Computed values

We ran rev-vdW-DF2 on tetragonal CrCu$_{2}$ (space group I4/mmm) and found that its net magnetization is 0.00 μB/atom.

We ran r²SCAN on VSn2 (space group P6422) (on the lattice of NbSn2) and found that its net magnetization is 0.33 μB/atom.

We ran PBEsol on Fe3Co2Ni (space group P-3m1) and found that its net magnetization is 2.01 μB/atom.

We ran MS-B86bl on Fe4Ni2GaPb (space group P-4m2) and found that its net magnetization is 1.27 μB/atom.

We ran rVV10 on tetragonal Mn$_{5}$Si$_{2}$Al (space group I4/mmm) and found that its net magnetization is 0.69 μB/atom.

We ran r²SCAN on monoclinic Co$_{3}$CuNi$_{4}$ (space group P2/m) and found that its net magnetization is 1.04 μB/atom.

When tetragonal LaCoGe (space group P4/nmm) (spins alternating (001) planes) is calculated with r²SCAN (remark: doubtful: it relaxed to a cell whose proportions differ from the given one's by over 8%), the net magnetization is 0.00 μB/atom.

We ran SOGGA11 on rhombohedral MgLa$_{2}$CoO$_{6}$ (space group R-3) (+1.6% uniaxial strain along [0001]) and found that its net magnetization is 0.10 μB/atom.

We ran HSE06 on hexagonal PuIr$_{3}$B$_{2}$ (space group P6/mmm) and found that its net magnetization is 0.90 μB/atom.

When rhombohedral VPt$_{2}$S$_{6}$ (space group R-3) (spins alternating (10-11) planes) is calculated with LDA, the net magnetization is 0.00 μB/atom.

We ran rSCAN on tetragonal Mn$_{2}$CoAl$_{3}$ (space group P4/mmm) (+3% biaxial strain in the (001) plane) (remark: doubtful) and found that its net magnetization is 0.71 μB/atom.

When monoclinic CuMoO$_{4}$ (space group C2/c) is calculated with rVV10, the net magnetization is 0.16 μB/atom.

When ZrTiCo2 (space group Fm-3m) (-2.4% biaxial strain in the (111) plane) is calculated with PBEsol, the net magnetization is 0.00 μB/atom.

When Sr2RuBiO6 (space group Fm-3m) is calculated with PBEsol, the net magnetization is 0.30 μB/atom.

When Cs2MnF4 (space group I4/mmm) is calculated with LMBJ (remark: not the ground state), the net magnetization is 0.71 μB/atom.

We ran vdW-DF-cx on monoclinic Ba$_{3}$IrO$_{6}$ (space group C2/m) (+2.4% biaxial strain in the (010) plane) and found that its net magnetization is 0.29 μB/atom.

We ran HSE06 on orthorhombic VSe (space group Cmcm) (-1.5% uniaxial strain along [010]) and found that its net magnetization is 0.00 μB/atom.

When cubic PuIn$_{3}$ (space group Pm-3m) is calculated with LDA (VWN), the net magnetization is 0.00 μB/atom.

We ran MS-B86bl on NdCu2GeP (space group I4mm) and found that its net magnetization is 0.66 μB/atom.

When a two-dimensional crystal of NiCl$_{2}$ is calculated with LDA, the net magnetization is 0.67 μB/atom.

When Sn2Pd2Nd (space group I4/mmm) is calculated with PBEsol+SOC, the net magnetization is 0.71 μB/atom.

We ran MGGAC on V5RuFe4 (space group P4/mmm) (remark: doubtful) and found that its net magnetization is 0.35 μB/atom.

We ran PBEsol on trigonal Cs$_{2}$LiVI$_{6}$ (space group P-3m1) and found that its net magnetization is 0.20 μB/atom.

We ran HSE06 on orthorhombic Co$_{2}$Pt (space group Cmcm) (-3.6% uniaxial strain along [100], other dimensions held) and found that its net magnetization is 1.49 μB/atom.

We ran rev-vdW-DF2 on alpha-oxygen (O) (-1% uniaxial strain along [010]) (remark: doubtful: a reported test of magnetic order or of stability may not show what is said of it) and found that its net magnetization is 1.00 μB/atom.

We ran HSE06 on triclinic MnPd$_{4}$Ag (space group P-1) (on the lattice of MnPd4Cu) and found that its net magnetization is 0.00 μB/atom.

We ran TM on monoclinic C$_{4}$H$_{12}$CuN$_{2}$O$_{6}$ (space group C2/c) and found that its net magnetization is 0.04 μB/atom.

We ran r²SCAN on cubic TaCoNiGa (space group F-43m) (on the lattice of TaCoNiAl) and found that its net magnetization is 0.37 μB/atom.

We ran LDA on tetragonal Co$_{3}$Ga$_{2}$ (space group P4/mmm) (remark: doubtful) and found that its net magnetization is 0.40 μB/atom.

We ran LDA on rhombohedral YNi$_{3}$ (space group R-3m) and found that its net magnetization is 0.04 μB/atom. Measurements on it find a saturation moment per atom of 0.04 μB.

When rhombohedral CdCrF$_{6}$ (space group R-3) is calculated with PBEsol, the net magnetization is 0.25 μB/atom.

We ran AM05 on trigonal VTi$_{2}$Si$_{2}$C$_{5}$ (space group P3m1) (+3% biaxial strain in the (11-20) plane) and found that its net magnetization is 0.05 μB/atom.